First-principles data

Q: What does DFT-r2SCAN give for a (001)-oriented surface of CuTa2S4 (Pmn21)?
A: The r2SCAN E_ads(H2, molecular) is -0.48 eV.

Q: What does DFT-r2SCAN give for the (01-14) surface of La6GaTe5 (P-3m1)?
A: The r2SCAN E_ads(H2, molecular) is -0.16 eV.

Q: What does DFT-r2SCAN give for a (110)-oriented surface of Rh2Pd6ZnIn7 (Fd-3m)?
A: The r2SCAN E_ads(H2, molecular) is -0.21 eV.

Task: estimate the DFT-r2SCAN result for the (131) surface of YNiGe2 (Cmcm).
Answer: r2SCAN E_ads(H2, molecular) -0.40 eV

Q: What does DFT-r2SCAN give for a (10-10)-oriented surface of K2NiC2 (P-3m1)?
A: The r2SCAN E_ads(H2, molecular) is -0.08 eV.

Q: What does DFT-r2SCAN give for a (100)-oriented surface of MgTaNbO6 (P-421m)?
A: The r2SCAN E_ads(H2, molecular) is -0.14 eV.

Q: What does DFT-r2SCAN give for a (010)-oriented surface of ScGe (Cmcm)?
A: The r2SCAN E_ads(H2, molecular) is -0.22 eV.

Q: What does DFT-r2SCAN give for the (111) surface of MgGa5O8 (F-43m)?
A: The r2SCAN E_ads(H2, molecular) is -0.15 eV.

Q: What does DFT-r2SCAN give for a (02-1)-oriented surface of Ca2Zr3O8 (P-1)?
A: The r2SCAN E_ads(H2, molecular) is -0.15 eV.

Q: What does DFT-r2SCAN give for a (100)-oriented surface of B1 ScS?
A: The r2SCAN E_ads(H2, molecular) is -0.12 eV.

Q: What does DFT-r2SCAN give for a (11-21)-oriented surface of Pd6Ge2S (P-62m)?
A: The r2SCAN E_ads(H2, molecular) is -0.19 eV.

Task: estimate the DFT-r2SCAN result for a (0001)-oriented surface of BaMnO2 (P3121).
Answer: r2SCAN E_ads(H2, molecular) -0.10 eV

Task: estimate the DFT-r2SCAN result for a (310)-oriented surface of ScAl19As20 (P-4).
Answer: r2SCAN E_ads(H2, molecular) -0.24 eV

Q: What does DFT-r2SCAN give for a (01-12)-oriented surface of LiRhCdSn (R-3m)?
A: The r2SCAN E_ads(H2, molecular) is -0.08 eV.

Q: What does DFT-r2SCAN give for a (001)-oriented surface of ScSi (I41/amd)?
A: The r2SCAN E_ads(H2, molecular) is -0.19 eV.

Task: estimate the DFT-r2SCAN result for a (100)-oriented surface of Sr3SiO5 (P4/ncc).
Answer: r2SCAN E_ads(H2, molecular) -0.15 eV

Q: What does DFT-r2SCAN give for a (0001)-oriented surface of C40 TaSi2?
A: The r2SCAN E_ads(H2, molecular) is -0.60 eV.

Q: What does DFT-r2SCAN give for a (100)-oriented surface of La3AlBr3 (Pm-3m)?
A: The r2SCAN E_ads(H2, molecular) is -0.22 eV.

Task: estimate the DFT-r2SCAN result for a (102)-oriented surface of Lu2BiO2 (Amm2).
Answer: r2SCAN E_ads(H2, molecular) -0.13 eV

Task: estimate the DFT-r2SCAN result for the (001) surface of SrRhGe3 (P4/nmm).
Answer: r2SCAN E_ads(H2, molecular) -0.10 eV

Q: What does DFT-r2SCAN give for a (120)-oriented surface of Y6SiTe7 (P-1)?
A: The r2SCAN E_ads(H2, molecular) is -0.19 eV.

Task: estimate the DFT-r2SCAN result for the (11-1) surface of Sr5CaSi2O10 (C2/c).
Answer: r2SCAN E_ads(H2, molecular) -0.15 eV

Task: estimate the DFT-r2SCAN result for the (001) surface of Y3Pd3Ga8 (Immm).
Answer: r2SCAN E_ads(H2, molecular) -0.19 eV

Q: What does DFT-r2SCAN give for a (100)-oriented surface of AlTi7N8 (Fm-3m)?
A: The r2SCAN E_ads(H2, molecular) is -0.16 eV.